Computed values

PET-OMat-S (machine-learned potential) gives BaAu2SnS4 [I222] a ΔH_f of -0.76 eV/atom. DFT-LDA predicts that iodine substituting for selenium (I_Se) in CdHgC4N4Se4 [P1] (on 1 of 8 sublattice sites) has a total magnetic moment per cell of 0.932 μB and a maximum local spin moment of 0.339 μB. MS1 predicts that the (0001) surface plane of TaIr3 [R-3m] (11.1 Å thick) (remark: doubtful: it includes the strain energy of another functional's geometry) has a surface energy per unit area of 2.97 J m⁻². HSE06 hybrid DFT predicts that indium substituting for zinc (In_Zn) in YSc2Pd4Zn [R-3m] (on 1 of 4 sublattice sites) has a substitutional energy of -0.26 eV. r²SCAN+D3(BJ) gives VSCl [C2/m] an average DOS within approximately ±0.2 eV of the Fermi level of 0.536 states/eV per atom. LDA+U gives a neutral interstitial copper atom (Cu_i) in Ba3WO5Cl2 [P21/m] (periodic cell with 44 atoms) a total magnetic moment per cell of 1 μB and a maximum local spin moment of 0.541 μB. r2SCAN meta-GGA gives a neutral zirconium vacancy (V_Zr) in Na2MgZrSe4 [P2/m] (periodic cell with 32 atoms) a mean radial shift ⟨Δr⟩ of the defect's first neighbours (negative if inward) of 0.043 Å and a largest host-atom relaxation distance of 0.135 Å. DFT (PBEsol) predicts that the (11-20) surface plane of Pd2Ni2AgIn5 [P3m1] (6.6 Å thick) (remark: doubtful) has an average DOS within approximately ±0.2 eV of the Fermi level of 0.592 states/eV per atom. TM gives HfCo2BSi [I4mm] an average DOS within approximately ±0.4 eV of the Fermi level of 0.467 states/eV per atom. SG4 gives a neutral carbon vacancy (V_C) (site 2 of 4) in TaNb6MoC4 [P3m1] (periodic cell with 48 atoms) an average DOS within approximately ±0.4 eV of the Fermi level of 0.531 states/eV per atom. r2SCAN meta-GGA gives CsMnO6At [P312] a maximum local spin moment of 2.732 μB. HSE06 hybrid DFT predicts that the (100) surface plane of YVO3 [Pnma] (8.4 Å thick) has an ionization potential of 4.81 eV. HSE06 hybrid DFT gives the (010) surface plane of orthorhombic MnNiGe (7.3 Å thick) (remark: doubtful: it includes the strain energy of another functional's geometry) a surface energy per unit area of 1.33 J m⁻². DFT (PBEsol) gives a (110) film of MgZr2Pt (~12 Å thick) a work function φ of 3.90 eV. HSE06 hybrid DFT gives the (11-20) surface of RbNaHg2Br6 [R-3] (10.7 Å film) (remark: doubtful: the cells may differ in a second way, such as a distortion that only some of them made, so their differences needn't come from the stated change) an EA of 3.70 eV. EAM (force field) gives Ag3Cu [P4/nmm] a K_0 of 114 GPa. vdW-DF2 gives the (001) surface plane of Nb2V2C3 [C2/m] (14.9 Å thick) (remark: doubtful: it includes the strain energy of another functional's geometry) a surface energy per unit area of 1.92 J m⁻². DFT-LDA predicts that antimony substituting for lead (Sb_Pb) (6-fold site) in minium (Pb3O4) (on 1 of 12 sublattice sites) (remark: doubtful: it includes the strain energy of another functional's geometry) has a substitutional energy of -1.57 eV. r2SCAN meta-GGA predicts that CuAg3Zn2Sn2S8 [P1] has an alloy formation enthalpy from the Pmc21 parent compounds Cu2ZnSnS4 and Ag2ZnSnS4 of 6.015 meV per atom. MACE-MPA-0 (machine-learned potential) predicts that V4FeS4 [I4/m] has a K_0 of 128 GPa. DFT (PBEsol) predicts that the (11-20) surface plane of In5AsSb4 [R-3m] (8.4 Å thick) has a work function φ of 4.61 eV. r²SCAN+rVV10 predicts that the (10-10) surface plane of NiAs-type CoS (8.6 Å thick) has a surface energy per unit area of 0.98 J m⁻². r²SCAN-L predicts that TaRuCoPt [Pmmm] has an average DOS within approximately ±0.4 eV of the Fermi level of 0.718 states/eV per atom. DFT (PBEsol) predicts that arsenic substituting for germanium (As_Ge) (site 2 of 3) in SiGe [C2] (on 1 of 15 sublattice sites) has a calculated largest E_g near the Fermi energy of 0.332 eV and a calculated HOMO-LUMO energy gap ΔE_HL of 0.000 eV. Experimentally, Si0.5Ge0.5 (alloy, amorphous) has an optical gap of 1.43 eV (film, hydrogenated a-Si,Ge:H, about 50 at.% Ge, magnetron sputtered, Tauc plot). HISS gives the (11-20) surface plane of CaVGe3 [P63/mmc] (6.1 Å thick) a calculated bandgap of 0.00 eV. r2SCAN meta-GGA predicts that the (100) surface plane of SrScPt2Zn [I-4m2] (10.4 Å thick) has an average DOS within approximately ±0.2 eV of the Fermi level of 0.422 states/eV per atom. r2SCAN meta-GGA predicts that cadmium substituting for aluminum (Cd_Al) (next to 1 Al) in Ca5Al4 [C2/m] (on 1 of 16 sublattice sites) has an average DOS within approximately ±0.4 eV of the Fermi level of 0.679 states/eV per atom. HSE06 hybrid DFT gives tungsten substituting for iridium (W_Ir) in L12 TiIr3 [Pm-3m] (doped with 4.17% tungsten) an average DOS within approximately ±0.4 eV of the Fermi level of 0.456 states/eV per atom. r2SCAN meta-GGA predicts that arsenic substituting for silicon (As_Si) (site 7 of 11) in Si11C3 [Cm] (on 1 of 33 sublattice sites) has a substitutional energy of 0.07 eV. DFT-LDA predicts that CdSnSCl2 [Cmcm] has an electron effective mass of 0.42 m₀. r²SCAN+rVV10 predicts that neutral interstitial oxygen (O_i) in Ca3MnNiO6 [R-3c] (44-atom simulation cell, with respect to the elemental phases) (remark: not the ground state) has a ΔE_f of 1.30 eV. GFN1-xTB (tight binding) gives AuCu2I2Br2 [Cmm2] an average DOS within approximately ±0.4 eV of the Fermi level of 2.108 states/eV per atom.